compound  space group  system  method  remark  result
one Cr atom on free-standing graphene with a single C vacancy whose 3 rim atoms are replaced by N  -  at the transition state for passing through  r2SCAN+rVV10  the spin state depends on the k-mesh; the saddle is unconfirmed  Hirshfeld atomic spin moment, Cr 3.20 μ_B; spin moment of the whole cell (N↑ − N↓) 3 μ_B
Fe  Im-3m  Cr on Fe's site at the 1/2⟨111⟩ screw dislocation, Burgers vector 1/2⟨111⟩, line along ⟨111⟩, one defect per 7.4 Å of line  RPBE  functionals differ widely in iron  Hirshfeld moment on the Cr atom at the dislocation core 1.90 μ_B